Computed values

Crystal  Space group  System  Theory  Remark  Result  measured
rhombohedral IrRu₅  R32  -  LDA  -  density of electronic states g(E) within roughly 0.4 eV on either side of the Fermi level 0.833 states/eV per atom  -
trigonal NbHfS₄  P3̄m1  bismuth replacing sulfur (next to 3 Nb), 25% Bi  r2SCAN+D3(BJ)  -  density of electronic states g(E) within roughly 0.4 eV on either side of the Fermi level 0.393 states/eV per atom  -
HfSSe  P3m1  -  optB88-vdW  -  volume 23.9 Å^3/atom  -
monoclinic SnHfO₄  P2₁/c  (010) face, 4.8 Å film  PBEsol  -  calculated band-gap energy 2.36 eV  -
orthorhombic CuPtCo₂  Pmmm  (110) face, 4.2 Å film  PBEsol  -  workfunction 5.26 eV  -
orthorhombic W₂S₃Se  Pmm2  neutral antisite sulfur on the selenium sublattice, 24-atom cell, from the pure elements  MACE-MPA-0+D3(BJ) (machine-learned potential)  -  E_form -0.62 eV  -
Pt₂Sn₂S₄Te₃Se  -  two-dimensional crystal  LAK  doubtful: it includes the strain energy of another functional's geometry  enthalpy of formation -0.24 eV atom⁻¹  -
tetragonal Zr₂CN  P4/mmm  -  PBEsol  -  density of electronic states g(E) within roughly 0.4 eV on either side of the Fermi level 0.258 states/eV per atom  -
β-Ge₃N₄  P6₃/m  -  r2SCAN  -  cell length a 8.051 Å; c 3.083 Å  a = 8.032, c = 3.078 Å (β)
rock-salt BaO  Fm3̄m  (110) face, 9.8 Å film  AM05  doubtful  calculated E_g^dir 1.708 eV  bulk BaO (NaCl type, Fm-3m): smallest direct gap 3.98 eV (single crystal, 2 K, direct gap at X point)
trigonal PtAsBr  P3m1  -  PBE+D3(BJ)  -  volume 22.0 Å^3/atom  -
trigonal MoTiSeTe₃  P3m1  bromine replacing tellurium (site 1 of 3), 1 in 12  rev-vdW-DF2  -  cell length a 3.528 Å; c 13.74 Å; ⟨d_NN⟩ (dopant site, 3-fold coordination) 2.636 Å; relative change in mean atomic volume -0.213 %  -